Computed values

Q: What does RPBE//rev-vdW-DF2 give for *CH<sub>3</sub>NCH<sub>2</sub> → *CH<sub>3</sub>NCH + *H on NbSi<sub>2</sub>(10-12) (Si-terminated) (remark: not checked against measurements)?
A: The reaction energy (each species adsorbed separately) is -0.01 eV.

Q: What does r2SCAN+rVV10 give for the reaction MoCl4* → MoCl3* + Cl* (further dissociation; following MoCl5 → MoCl4* + Cl*; the grafted Mo is bonded to four Al of the surface) on Al(111) clean surface (surface supercell of 1.10 nm²) (remark: not checked against measurements; other bonds change too)?
A: The reaction energy is 0.75 eV.

Task: estimate the HSE06-D3(BJ)//r2SCAN+rVV10 result for the reaction O-H* + (O)2Zr(C5H5)(NMe2)* → (O)3Zr(C5H5)* + HNMe2 (later ligand exchange; following O-H* + ZrCp(NMe2)3 → O-Zr(C5H5)(NMe2)2* + HNMe2 and then O-H* + O-Zr(C5H5)(NMe2)2* → (O)2Zr(C5H5)(NMe2)* + HNMe2; the grafted Zr is bonded to two O of the surface) on amorphous SiO<sub>2</sub> with 4.1×10¹⁴ OH/cm² (surface supercell of 1.45 nm²) (remark: not checked against measurements; may be largely strain; one patch of a glass that a learned potential made).
Answer: reaction energy (to the separated products) 0.33 eV, reaction energy (to the adsorbed products, before desorption) -0.22 eV and desorption energy of the gaseous product 0.55 eV

Q: What does r2SCAN+rVV10 give for the reaction O-H* + HfCp2Cl2 → O-Hf(C5H5)2Cl* + HCl (HfCp2Cl2 = dichlorobis(cyclopentadienyl)hafnium) on m-ZrO<sub>2</sub>(-111) hydroxylated with 4.5 bridging OH nm⁻² (supercell area of 1.33 nm²) (remark: not checked against measurements)?
A: The reaction energy (from the separated reactants to the separated products) is -0.63 eV.